Computed values

Compound & Space group & System & Functional & Remark & Isotropic ⁷³Ge hyperfine coupling a [MHz] & Axial ⁷³Ge hyperfine coupling b (A∥ = a + 2b) [MHz] \\
\hline
monoclinic zirconia & P2_1/c & germanium substituting for zirconium paired with silicon substituting for zirconium (Ge_Zr–Si_Zr), charge +1, spin 1/2, about C1 symmetry, nucleus: Ge with 5 O at 1.80 to 1.93 Å, part of the defect, 4.77 Å from the atom with the most spin & HSE06 hybrid DFT & the isotropic part lacks core polarization & 0.10 & -0.04 \\
alpha-alumina & R-3c & carbon substituting for aluminum paired with germanium substituting for aluminum (C_Al–Ge_Al), charge +1, spin 1/2, about C3 symmetry, nucleus: Ge with 6 O at 1.85 to 1.93 Å, part of the defect, 3.6 Å from the atom with the most spin & HSE06 hybrid DFT & the isotropic part lacks core polarization & -0.47 & -0.04 \\
α-quartz germanium dioxide & P3_121 & silicon substituting for germanium paired with yttrium substituting for germanium (Si_Ge–Y_Ge), charge 0, spin 1/2, about C1 symmetry, nucleus: Ge with 4 O at 1.73 to 1.74 Å, 4.42 Å from the atom with the most spin & PBEsol on HSE06 geometries & a lower, rearranged state exists; the isotropic part lacks core polarization & 1.22 & -0.03 \\
quartz (silica) & P3_221 & gallium substituting for silicon paired with germanium substituting for silicon (Ga_Si–Ge_Si), charge 0, spin 1/2, about C1 symmetry, nucleus: Ge with 4 O at 1.71 to 1.81 Å, part of the defect, 1.81 Å from the atom with the most spin & r2SCAN on HSE06 geometries & HSE06, which gave the structure, may spread the hole too far; the isotropic part lacks core polarization & 16.5 & 0.40 \\
zinc-blende SiGe & - & manganese substituting for silicon (Mn_Si), an ordered alloy, charge -1, spin 2, about Cs symmetry, nucleus: Ge with 3 Si at 2.37 to 2.38 Å and 1 Mn at 2.46 Å, 2.46 Å from the atom with the most spin & r2SCAN on HSE06 geometries & may be spin-contaminated; the isotropic part lacks core polarization & 3.97 & -0.03 \\
β-Si3N4 & P63/m & Ge on Si's site next to Ge on Si's site, charge -1, spin 1/2, about C1 symmetry, nucleus: Ge with 4 N at 1.81 to 1.83 Å, part of the defect, 3.2 Å from the atom with the most spin & PBEsol on HSE06 geometries & this charge is never the stable one; the isotropic part lacks core polarization & -1.87 & -0.23 \\